| compound | case | functional | remark | result |
|---|---|---|---|---|
| unsupported 6-cation-layer HfO2 (001) slab cleaved from the monoclinic P21/c phase | O → 2 Cl substitution, 1 per 26 Å² on each side | r2SCAN+rVV10 | not checked against measurements | mean cation q_Bader (cation layer 1 from the surface, two-face average) 2.57 e; mean cation q_Bader (cation layer 2 from the surface, two-face average) 2.65 e; mean cation q_Bader (cation layer 3 from the surface, two-face average) 2.66 e |
| MeNH2 adsorbed on bare CoSi2(111), ending in a Si-Co-Si trilayer | intact molecule, surface coverage 0.91 nm^-2 | r2SCAN+rVV10 | - | shortest bond from adsorbate N to surface Si 1.94 Å; largest change in carbon-nitrogen bond length on adsorption 0.024 Å; largest change in carbon-hydrogen bond length on adsorption -0.010 Å; largest change in nitrogen-hydrogen bond length on adsorption 0.010 Å |